Simulation summary

- melt-quenched amorphous InGaZnO$_{4}$ (quench rate 270 K/ps), In atom (bonded to 6 O; 3.50 Å from the defect) at an O vacancy (charge 0; the missing O was bonded to 1 In, 2 Ga and 1 Zn; nearest metals Ga at 1.5 Å, Zn at 1.7 Å, Ga at 2.4 Å, In at 2.5 Å and In at 3.5 Å): r2SCAN meta-GGA (remark: not checked against measurements; a learned potential made the glass; with the core hole its sign may differ) initial-state In 1s binding-energy shift (relative to its element's mean in the defect-free film) 0.18 eV, initial-state In 1s binding-energy shift (relative to the same atom without the defect) -0.02 eV